Computed values

Al1 As6 Ga5 (#8), +0.75% (001) biaxial strain by DFT (PBE) (remark: doubtful: the gap is so narrow that the bands may be inverted) => hole mass (harmonic mean over directions) 0.053 m_e
B2NP (Cm) by revPBE => computed band gap 0.17 eV